First-principles data

PBEsol gives InAlSb2 in Pmn21 (+1.5% biaxial strain in the (100) plane, other dimensions held) a mean nearest-neighbour distance of 2.727 Å, a minimum first-shell distance around In of 2.816 Å and a maximum first-shell In–neighbour separation r_max of 2.853 Å.

PBEsol gives cubic PbF2 (+3% biaxial strain in the (111) plane, other dimensions held) a mean nearest-neighbour distance of 2.567 Å, a minimum first-shell distance around F of 2.567 Å and a maximum first-shell F–neighbour separation r_max of 2.614 Å.

PBE predicts that MgZn2O3 in Cmc21 (+1.6% uniaxial strain along [010], other dimensions held) has a mean nearest-neighbour distance of 2.005 Å, a minimum first-shell distance around Mg of 1.997 Å and a maximum first-shell Mg–neighbour separation r_max of 2.005 Å.

PBE gives a sheet of CuO (on the lattice of SnO) a mean nearest-neighbour distance of 1.944 Å, a thickness between the outermost atoms of 0.548 Å and an average Cu-site bond length (4 nearest neighbors) of 1.944 Å.